formula, symmetry, system, theory, remark, result
WO3 in the amorphous state, -, "reaction W-O + H2 → W-H + H-O of one molecule with one W-O bond, avg. over 3 typical bond sites", PBE0-D3(BJ) on r2SCAN+rVV10 geometries, "the same calculation in r2SCAN+rVV10 missed its lab check on reaction energies; a learned potential made the glass; its cells are open ones, with large voids; the search is unsure in glasses with a metal; reducing the cations instead may be far more favourable; at some sites the attacked bond doesn't fully break", "energy change on reaction, starting from the free gas and the gas-free glass (negative when favoured) 0.75 eV"
interfacial diffusion of C at the Ru(0001)/TiN(111) coincidence interface with N-terminated TiN, -, "16:13 coincidence cell, rotation angle 13.9°, TiN strained by 0.3% and 0.3%", RPBE, the same calculation in r2SCAN missed its lab check; an idealized interface, carbon interstitial migration energy in the [2-1-10] direction 1.24 eV; carbon interstitial migration energy in the [01-10] direction 1.24 eV
SiHCl3 adsorbed on Si-terminated C54-TiSi2(111) precovered with 5.9 I per nm², -, 1.36 nm² cell, rev-vdW-DF2, this method missed its lab check on clean surfaces; a pose with a barely broken bond is lower; an adsorbed state may be short-lived; the layer has a lower arrangement that the search missed, ΔE_ads relative to the clean surface (positive = weaker adsorption) -0.01 eV
alpha-Al2O3, R-3c, "complex formed by a Zn-for-Al substitution and a Zn-for-Al substitution (Zn_Al–Zn_Al), charge 0, spin 1, about Ci symmetry, nucleus: O with 2 Al at 1.85 to 1.94 Å and 2 Zn at 1.98 to 2.16 Å, with the most spin, mean of 2 alike", HSE06, "HSE06, which gave the structure, may spread the hole too far", ¹⁷O principal hyperfine coupling constant (smallest in magnitude) 27.3 MHz; ¹⁷O HFC principal value Aii (second largest in magnitude) 28.5 MHz; principal component of A(¹⁷O) with the largest absolute value -116 MHz; core-polarization contribution to the ¹⁷O isotropic hyperfine coupling constant 40.8 MHz
2H-AlN, -, "complex formed by a Be-for-Al substitution and a vacancy on the N sublattice (Be_Al–V_N), charge -1, spin 1/2, about Cs symmetry, nucleus: Al with 3 N at 1.92 to 1.96 Å, 2.98 Å from the atom with the most spin, mean of 2 alike", HSE06, "the sign means little, as η is near 1", quadrupole coupling constant CQ(²⁷Al) 5.10 MHz; EFG asymmetry parameter η 0.94
protolytic elimination of HBr from SiBr2F2 + HF to form SiBrF3 in the gas phase, -, -, CCSD(T)//ωB97X-D3(BJ), "the same calculation in ωB97M-V missed its lab check on activation energies; its basis overbinds saddles with such heavy atoms, so the barrier is probably too low", activation enthalpy at 298 K relative to the separated reactants on the singlet surface 113.3 kJ/mol
low-cristobalite SiO2(101) (single-silanol coverage: 4.9 nm⁻²), -, "band of the bend of OH bonded to Si (mixed with the Si-O stretch of OH bonded to Si; motion of the slab's own bonds; the lower in wavenumber of 2 such; one mode per cell) at the reacting site before the step O-MoCl4* + BEt3 → O-MoEtCl3* + BEt2Cl (earlier: MoCl5 binds at O-H and loses Cl as HCl), simulation cell of 1.6 nm²", r2SCAN+rVV10, not checked against measurements, IR intensity per cell from the dynamic dipole normal to the surface 1.2 km/mol
gaseous Co(C2H4), -, name: (ethylene)cobalt, binary-encounter-Bethe (BEB) theory on G0W0 levels//ωB97X-D3(BJ), not checked against measurements; a ground state's spin is unsure; spin-contaminated, total ionization cross section at an incident electron energy of 8 eV 0.357 Å²; total ionization cross section at an incident electron energy of 10 eV 0.931 Å²; total ionization cross section at an incident electron energy of 12 eV 1.62 Å²; total ionization cross section at an incident electron energy of 15 eV 2.78 Å²; total ionization cross section at an incident electron energy of 20 eV 4.79 Å²; total ionization cross section at an incident electron energy of 30 eV 7.65 Å²
amorphous InGaZnO4 with a surface OH density of 6.9 nm⁻², -, "C atom (in C6H18N3Ta; bonded to 3 H and N; one of 6 alike) of the adsorbed product of the step O-H* + O-Ta(NMe2)4* → (O)2Ta(NMe2)3* + HNMe2 (earlier: Ta(NMe2)5 binds at O-H and loses NMe2 as HNMe2), adsorbate coverage of 0.86 per nm²", r2SCAN ΔSCF on r2SCAN+rVV10 geometries, "not checked against measurements; one small patch, and a learned potential made the glass; the surface is metastable, as it has a lower form; the product may have lower forms", C 1s binding energy shift with respect to C bonded to 3 H and N in gaseous pentakis(dimethylamido)tantalum 0.36 eV; initial-state part of the C 1s shift (relative to C bonded to 3 H and N in gaseous Ta(NMe2)5) 1.10 eV; final-state (screening) part of the C 1s shift (relative to C bonded to 3 H and N in gaseous Ta(NMe2)5) -0.74 eV
amorphous oxide of In and Zn in the atomic ratio 1:1, -, "O atom (bonded to 2 In and 3 Zn; to 2 In and 2 Zn without the defect; 2.80 Å from the defect) at an O vacancy holding two H (charge 0; as two H on metals; the missing O was bonded to 2 In and 2 Zn; nearest metals Zn at 2.0 Å, In at 2.1 Å, Zn at 2.5 Å, In at 2.7 Å and In at 3.4 Å)", LAK on r2SCAN geometries, such values missed their lab check; a learned potential made the glass; the structure isn't a minimum in HSE06, ¹⁷O NMR quadrupolar coupling parameter C_Q 1.61 MHz
zircon (ZrSiO4), -, Ru-for-Zr substitution (Ru_Zr), r2SCAN with HSE06 band edges, less sure for a partly filled d or f shell; an unsure finite-size correction; the carriers may be the host's own; a charge may not be stable; the host's gap may be too narrow, (4-/2-) thermodynamic transition level above the valence band edge 5.78 eV; (4-/2-) thermodynamic transition level below the conduction band edge 0.67 eV
gaseous AsMe2(OtBu)⁻, -, "doublet, anion of: (tert-butoxy)dimethylarsine", ωB97X-D3(BJ), the ion is at best metastable, E_ZPE 5.358 eV
ordered Mg0.25Zn0.75Se, P-43m, "Sb-for-Se substitution (Sb_Se), atomically ordered alloy", DD-RSH-CAM, this method missed its lab check on levels, FWHM at room temperature of the luminescence from electron capture by a centre of charge 0 0.41 eV
Nb1 Si2, P6222, "isolated [2-1-10] nanowire with a diameter of 0.59 nm, made, 9 atoms/cell, cell formula Nb3Si6", PBEsol + non-self-consistent spin-orbit coupling on rescaled r2SCAN geometries, partly reconstructed from the ideal cut; functionals differ widely on its moments, DOS at EF 0.850 states/(eV atom)
H/Si(110) (H-capped everywhere but the reacting site), -, "band of the bend of SiH bonded to three Si (4 modes per cell) at the reacting site after the step AsH3(g) → AsH2* + H* (at two bonded surface atoms (bare Ge and bare Ge)), simulation cell of 1.3 nm²", PBEsol, the product may have lower forms, intensity-weighted ⟨ν̃_harm⟩ 591 1/cm
4H-SiC, P63mc, "complex formed by a B-for-C substitution and a Cl-for-C substitution (B_C–Cl_C), most stable configuration of each charge state", HSE06, not checked against measurements, "(+/2+) thermodynamic transition level above the valence band edge 2.12 eV; pressure coefficient of the energy separation from the VBM up to the (+2/+1) level 6 meV/GPa; shift per unit pressure of the (+2/+1) trap depth measured from the conduction band edge, EC − ET -3 meV/GPa"
amorphous In-Ga-Zn-O (In:Ga:Zn = 1:2:1), -, "O atom (neighbours Ga at 1.83 Å (which has 4 O), Zn at 1.90 Å (4 O), In at 2.13 Å (5 O)), no defects, quench #6, broadening = 1 eV, energy calibrated to expt. ZnO peak", r2SCAN with a full core hole, not checked against measurements; a learned potential made the glass, σ_peak of the O K-edge absorption (single peak) 1.38 Mb
pristine (111) facet of Ni, -, "ordered monolayer of the thiol C18H38S (R-SH → RS* + ½ H2, R = octadecyl), 4.81 molecules per square nanometre, with 1 in the computational cell", optB88-vdW on rev-vdW-DF2 geometries, this kind of calculation missed its lab check; such changes were mostly too negative; noisy by about 0.05 eV, overlayer-induced change in work function ΔW -1.80 eV
"CH3CH(CH3)CH3 adsorbate on NiAl(100), Al-terminated", -, -, r2SCAN+rVV10//rev-vdW-DF2, the same calculation in rev-vdW-DF2 missed its lab check, "surface binding energy of the adsorbate, Eb (negative if bound) -0.38 eV; E_form using CH4 gas and H2 gas as references 1.77 eV"
"HBr-dosed clean amorphous HfO2, 10.0 HBr/nm²", -, "recoil ejection of H3O from the surface, 0 K, 1.19 nm² cell, one trajectory, 6.074 eV kick of H3O as one unit along the outward surface normal, not covalently bound, O 1.36 Å beneath the topmost atom", r2SCAN molecular dynamics, a learned potential made the glass, ΔPE at 6.65 fs 0.22 eV; ΔPE at 13.52 fs 0.54 eV; ΔPE at 20.25 fs 0.75 eV; ΔPE at 26.98 fs 0.92 eV; ΔPE at 34.29 fs 1.18 eV; ΔPE at 41.39 fs 1.55 eV
reaction Ru(CH2CHCHCH2)(PhEt)* → Ru(cyclo[C(CH2CH2)CHCHCHCHCH])(CH2CHCHCH2)* + H* on Ru(10-15) precovered with 5.9 NH per nm², -, "1.69 nm² cell, PhEt: ethylbenzene", optB88-vdW//rev-vdW-DF2, "the same calculation in rev-vdW-DF2 missed its lab check on clean surfaces' barriers; the barrier may be far too high, as the path may not begin at the reactant's lowest pose; the layer rearranges into a higher form than its reference, and a lower one may exist; the search may have missed a lower arrangement of the layer; it binds differently on the clean surface", "change in apparent activation energy relative to the clean surface, both measured from the gas phase 1.72 eV"
B2 Zr1, P6/mmm, Pd-for-B substitution (Pd_B), r2SCAN, not checked against measurements; may not be converged with the cell's size, dissolution energy of Pd with elemental bulk Pd and B as reference states 3.90 eV
"CH2C(CH2)N* → CH2CN* + CH2* on Si/NiSi2(111) (Si-terminated substrate, 15.6 added Si/nm²)", -, A = 1.15 nm², optB88-vdW//rev-vdW-DF2, "the same calculation in rev-vdW-DF2 missed its lab check on clean surfaces' barriers; the surface itself rearranges; the barrier may be too low, as DFT didn't follow the whole path", "change in apparent activation energy relative to the clean surface, both measured from the gas phase 0.04 eV"
amorphous oxide of Ga and Zn in the atomic ratio 2:1, -, "O atom (neighbours Ga at 1.86 Å (which has 4 O), Ga at 1.92 Å (5 O), Zn at 1.97 Å (5 O), Zn at 2.16 Å (3 O); 3.04 Å from the defect) at an O vacancy with one H 2.0 Å away (charge -1; as H on metal; the missing O was bonded to 2 Ga and 2 Zn; the metals nearest to the vacant site are Ga at 1.5 Å, Zn at 1.6 Å, Ga at 2.0 Å, Zn at 2.7 Å and Zn at 2.8 Å)", r2SCAN, "such values missed their lab check; a learned potential made the glass; metals trap two of the electrons; the sign means little, as η is near 1", ¹⁷O NMR quadrupolar coupling parameter C_Q 2.28 MHz; EFG asymmetry parameter η 0.96
splitting of chemisorbed SiH2Br into adsorbed SiHBr and a hydrogen adatom on Si-terminated Mo5Si3(110), -, -, harmonic transition-state theory on optB88-vdW//rev-vdW-DF2, the same calculation in rev-vdW-DF2 missed its lab check on barriers, "log10 of the forward rate constant in s⁻¹ at 200 °C 5.7; log10 of the forward rate constant in s⁻¹ at 300 °C 7.0; log10 of the forward rate constant in s⁻¹ at 400 °C 8.0; log10(k_rev/s⁻¹) at 300 °C, per site at unit coverages 5.9"
perovskite superlattice with SrZrO3 and BaZrO3 layered parallel to the (001) plane, -, "period of 1 + 1 cation planes, relaxed to zero stress, P21/m symmetry, axes apc ≤ bpc", LDA, the same calculation in PBEsol on the r2SCAN+rVV10 structure missed its lab check, high-frequency dielectric constant along a 4.79; electronic dielectric constant ε∞ along b 4.82; high-frequency dielectric constant along c 4.81
Nb_5 on single-layer WS2, -, "most stable configuration found, no reaction with the surface", PBEsol, the same calculation in r2SCAN+rVV10 missed its lab check, E/atom above the bulk metal 2.46 eV; energy to split into supported clusters of 3 and 2 atoms 3.60 eV
ScF3(100) at its fivefold site, -, "ligand transfer F* + SiCl(CH3)3 → Cl* + SiF(CH3)3, which hands Cl to a top Sc atom (originally bonded to 5 F), cell area 1.62 nm²", ωB97M-V//r2SCAN+rVV10, not checked against measurements, "reactant adsorption energy before reaction (negative means binding) -1.09 eV; reaction energy ΔE = E(separated products) − E(separated reactants) -0.39 eV; reaction energy from the separated reactants to the adsorbed products, before desorption -1.25 eV; E_des(product) 0.85 eV"
gaseous SiCl2(NH3), -, name: amminedichlorosilicon, binary-encounter-Bethe (BEB) theory on G0W0 levels//ωB97X-D3(BJ), this method missed its lab check, maximum total ionisation cross section by electron impact 14.2 Å²
"amorphous Si40C44H60 (SiC:H, [H] = 42 at.%)", -, "reaction Si-H + H2S → Si-SH + H2 of one molecule with one Si-H bond, cleavage of one typical 1.51 Å bond between the attacked Si (bonded to 1 H, 3 C) and H (bonded to 1 Si)", r2SCAN on r2SCAN+rVV10 geometries, not checked against measurements; the glass is a bond-switching model, ΔE(free molecule + empty glass → pre-reaction complex) 0.47 eV
pristine Mo(110) slab, -, "gain peak (mostly the symmetric C-H stretch of CH3 bonded to C) in the infrared difference spectrum (after less before, reacting groups only, field normal to the surface, 20 cm-1 line width) of the step ZnEt2 → ZnEt* + Et*, simulation cell of 1.1 nm²", r2SCAN+rVV10, such values missed their lab check in r2SCAN+rVV10; the product may have lower forms, harmonic vibrational frequency 2964 1/cm
wurtzite ZnO(10-10) fluorinated to 11.9 F/nm², -, "surface Zn atom (bonded to 3 O, and to F of the adsorbate; 2.6 Å below the adsorbate-free surface's top heavy atom) beside reacted HF (split into F (on Zn) and H (on O)), adsorbate coverage of 0.75 per nm²", r2SCAN on r2SCAN+rVV10 geometries, "the surface is metastable, as it has a lower form; other products may be lower", "ground-state q_Bader(Zn) 1.29 e; Zn Bader charge (core-hole state, incl. hole charge) 1.89 e"